First-principles data

K2Na2HgAs2(11-20) surface in R-3m, 10.6 Å slab
functional: HSE03
calculated smallest direct gap: 1.041 eV